Calculated properties

According to rev-vdW-DF2, Ge₂SbGaTe₅ [P3m1] (under an applied pressure of 1 GPa) has a volume strain ε_V of -2.405 %.
According to DFT (LDA), Ti2Fe4SnC [P4/mmm] (at 2.5 GPa) has a volume strain ε_V of -0.983 %.
According to DFT (PBEsol), WGe2 [I4/mmm] (at 4.5 GPa) has a volume strain ε_V of -2.209 %.
According to r2SCAN+rVV10, In₂Al₄N₃Sb₃ [P3m1] (under an applied pressure of 6 GPa) has a volume strain ε_V of -6.617 %.
At the DFT (PBE) level, SnPb5Si2 [P3m1] (at 6 GPa) shows a volume strain ε_V of -13.01 %.
According to DFT (PBE), LiHTa₂O₆ [R3] (under an applied pressure of 10 GPa) has a volume strain ε_V of -5.296 %.
According to DFT (r2SCAN), the strontium aluminum silicide SrAl₂Si₂ [P3̄m1] (under an applied pressure of 3 GPa) has a volume strain ε_V of -4.226 %.
At the DFT (PBEsol) level, Ru₂NiGe₂Si [P3m1] (under an applied pressure of 9 GPa) shows a volume strain ε_V of -3.746 %.
According to DFT (PBEsol), rutile SnO₂ (under an applied pressure of 4 GPa) has a volume strain ε_V of -2.007 %.
According to DFT (PBEsol), GaAl3B2N6 [P3m1] (at 12 GPa) has a volume strain ε_V of -4.765 %.
According to DFT (PBEsol), the titanium tantalum oxide TiTaO₄ [P4̄m2] (under an applied pressure of 12 GPa) has a volume strain ε_V of -5.343 %.
According to rev-vdW-DF2, WMoSe4 [P-3m1] (at 1.5 GPa) has a volume strain ε_V of -3.111 %.
According to DFT (PBEsol), the silver lithium copper sulfide AgLi₂CuS₂ [P6̄m2] (under an applied pressure of 8 GPa) has a volume strain ε_V of -12.36 %.
According to DFT (PBEsol), Ti2Mo3Ni [P3m1] (at 10 GPa) has a volume strain ε_V of -4.520 %.
According to DFT (r2SCAN), the tin antimonide SnSb [P6/mmm] (under an applied pressure of 6 GPa) has a volume strain ε_V of -8.502 %.
According to DFT (PBE), the niobium palladium phosphide Nb₄Pd₃P₈ [P4̄m2] (under an applied pressure of 9 GPa) has a volume strain ε_V of -4.906 %.
At the DFT (PBEsol) level, chalcopyrite AgInSe₂ [I4̄2d] (under an applied pressure of 6 GPa) shows a volume strain ε_V of -8.455 %.
According to DFT (PBE), YAgOS [I4̄m2] (under an applied pressure of 2 GPa) has a volume strain ε_V of -2.467 %.
According to DFT (PBE), CsPbClBr₂ [P4/mmm] (under an applied pressure of 2 GPa) has a volume strain ε_V of -7.990 %.
At the DFT (PBEsol) level, Na2Ba2H3F3 [P-4m2] (at 12 GPa) shows a volume strain ε_V of -16.49 %.
According to DFT (PBEsol), ordered Hf₀.₄Zr₀.₆O₂ [R3̄m] (under an applied pressure of 2 GPa) has a volume strain ε_V of -0.744 %.
According to DFT (PBE), FeGa2Te4 [P-42m] (at 6 GPa) has a volume strain ε_V of -13.19 %.
According to DFT (PBE), hexagonal Ni₂In [P6₃/mmc] (under an applied pressure of 6 GPa) has a volume strain ε_V of -3.868 %.
At the DFT (LDA) level, the rubidium telluride Rb₂Te [P6₃/mmc] (under an applied pressure of 1.5 GPa) shows a volume strain ε_V of -6.921 %.
At the rev-vdW-DF2 level, MgSn3O4 [P4mm] (at 1.5 GPa) shows a volume strain ε_V of -6.077 %.
At the DFT (PBEsol) level, the tantalum niobium oxide TaNbO₅ [I4mm] (under an applied pressure of 4 GPa) shows a volume strain ε_V of -2.613 %.
At the DFT (PBE) level, the lithium zinc boride LiZnB₂ [P6̄m2] (under an applied pressure of 6 GPa) shows a volume strain ε_V of -5.388 %.
At the DFT (PBEsol) level, the yttrium tantalum oxide YTaO₄ [P4̄m2] (under an applied pressure of 3 GPa) shows a volume strain ε_V of -1.526 %.
At the DFT (PBE) level, Lu₂Ge₂O₅ [P3̄m1] (under an applied pressure of 8 GPa) shows a volume strain ε_V of -13.54 %.
At the PBE+D3(BJ) level, V₂SSe₂ [P3̄m1] (under an applied pressure of 2 GPa) (remark: doubtful: the run may have ended in a false, metastable or unconverged electronic or spin state) shows a volume strain ε_V of -10.21 %.
At the DFT (PBEsol) level, BaCuZrO4 [I4mm] (at 8 GPa) shows a volume strain ε_V of -4.846 %.
At the DFT (PBE) level, the barium manganese antimonide BaMnSb₂ [I4/mmm] (under an applied pressure of 0.5 GPa) shows a volume strain ε_V of -1.292 %.